Computed values

With ωB97M-V/SMD//B3LYP-D4 with no outer waters, we obtain for the aqueous equilibrium [Rh(H2O)6]³⁺ + NO3⁻ ⇌ [Rh(NO3)(H2O)5]²⁺ + H2O (ligand, in any protonation state: nitrate) (remark: this method missed its lab check; the method's mean absolute error on like measurements is 9.3 log units) a log10 of the complex formation constant at 25 °C of 6.4 and a ΔG° of reaction at 25 °C of -36.6 kJ mol⁻¹. Calculations on [Ce(C3H2O4)(H2O)8]⁺(aq) + C3H2O4²⁻(aq) ⇌ [Ce(C3H2O4)2(H2O)4]⁻(aq) + 4 H2O (ligand, in any protonation state: malonate) with PBE0-D3(BJ)/SMD//B3LYP-D4 with 12 explicit outer waters (remark: the same calculation in ωB97M-V/SMD missed its lab check; the method's mean absolute error on like measurements is 3.3 log units) yield a log10 of the complex formation constant at 25 °C of 7.7.